Simulation summary

compound  space group  system  functional  remark  result  experimental value
YAsSb  P4/nmm  -  HSE  -  theoretical band gap 0.00 eV  -
Sr₂TiRuO₆  Fm-3m  -  HSE  -  net magnetic moment 0.20 μB/atom  -
BaCaZr₂O₆  Amm2  -  SevenNet-l3i5 (machine-learned potential)  -  formation energy -3.17 eV/atom  -
open-framework Si (Si24)  Cmcm  [001] axis strained uniaxially by -0.8%  HSE  -  mean electron effective mass 0.28 m_e  unstrained Si (phase not stated): electron mass 0.19 m_e (lowest value of the anisotropic mass)
Ti7Sn  I4/mmm  on the lattice of V7Sn  HISS  -  theoretical band gap 0.00 eV  -
ZrTi₅Ga₂O₂  Amm2  -  GGA-PBEsol  -  formation energy -1.43 eV/atom  -
MnFe₆Ge₆  Immm  -  SOGGA  -  density of states within about 0.4 eV of the Fermi level 0.777 states/eV per atom; spin polarisation near the Fermi level -40.18 %; largest spin moment on one atom 3.666 μB  -
NiCo₃Ge₃Si  R3  -  PET-OMat-S (machine-learned potential)  -  bulk modulus 163 GPa  -
RbBaAs  P-62m  -  SevenNet-0 (machine-learned potential)  -  formation energy -0.66 eV/atom  -
RuCoPbO₆  P312  -  r²SCAN  -  volume 12.0 Å³/atom  -
Zr₃S  P6₃22  -  r²SCAN  -  density 5.822 g/cm³; mean distance to the nearest neighbour 2.473 Å; lattice constant a 5.924 Å; lattice constant c 5.738 Å; mean distance from the S site to its 6 nearest neighbours 2.473 Å  -
CsNa₂Bi  Fm-3m  -  r²SCAN  -  mean electron effective mass 0.07 m_e  -
KAuCdS2  P2/c  -  GGA-PBEsol  -  bulk modulus 24 GPa  -
CuAsN₂  C2  -  WC  -  density of states within about 0.4 eV of the Fermi level 0.426 states/eV per atom  -
Ti₅Zn₃  Cmmm  -  HSE  -  formation energy -0.07 eV/atom  -
Mn₂Rh₅Cu  I4/mmm  under 12 GPa  GGA-PBEsol  not the ground state  volume 12.4 Å³/atom  -